Calculated properties

In₃AlAs₄ [P4̄3m], Re replacing In, an ordered alloy by r²SCAN+rVV10 → net atomic charge of Re from Bader analysis, defect charge state +2 0.57 e, net atomic charge of Re from Bader analysis, defect charge state +1 0.51 e, net atomic charge of Re from Bader analysis, defect charge state 0 0.43 e
Ga₃AlP₄ [P4̄3m], Re replacing Ga, an ordered alloy by r²SCAN → net atomic charge of Re from Bader analysis, defect charge state +2 0.73 e, net atomic charge of Re from Bader analysis, defect charge state +1 0.66 e, net atomic charge of Re from Bader analysis, defect charge state 0 0.56 e, net atomic charge of Re from Bader analysis, defect charge state -1 0.45 e